{"compound": "Rh1 Sb1 Se4", "system": "P_Se defect (next to 1 Rh and 2 Sb) in a sheet, 1/24 substitution", "method": "HISS", "remark": "doubtful", "computed widest gap near the Fermi level [eV]": 0.941}
{"compound": "2H-MoSe2", "system": "Pd_Mo defect, 1/8 substitution", "method": "r²SCAN+rVV10", "remark": "doubtful: it includes the strain energy of another functional's geometry", "substitution energy [eV]": 3.68}
{"compound": "Mg5CdLa8Ge2", "space_group": "I4/mmm", "method": "SG4", "volume [Å³ per atom]": 28.5}
{"compound": "Co1 Fe1 Ni1 O4", "space_group": "No. 74", "system": "neutral V_O defect (next to 2 Co, 1 Fe and 1 Ni), supercell size: 28 atoms", "method": "r2SCAN", "remark": "doubtful: the run may have ended in a false, metastable or unconverged electronic or spin state", "net spin moment of the cell [μB]": 32}
{"compound": "Al1 Ta1 Ti1 W1(110) surface", "space_group": "No. 99", "system": "4.6 Å slab", "method": "MS-PBEl", "density of states within about 0.2 eV of the Fermi level [states/eV per atom]": 1.139}
{"compound": "Mo1 W8(110) surface", "space_group": "No. 139", "system": "6.7 Å slab", "method": "EAM (force field)", "surface energy [J/m²]": 2.60}
{"compound": "Ba3 Co1 O9 Ta2", "space_group": "No. 164", "system": "Sn_Ta defect, 1/4 substitution", "method": "r2SCAN", "remark": "doubtful: two programs disagree under PBEsol", "net spin moment of the cell [μB]": 7}
{"compound": "As4 Hg2 Si1 Sn1(100) surface", "space_group": "No. 82", "system": "12.0 Å slab", "method": "HISS", "ionization potential [eV]": 5.50}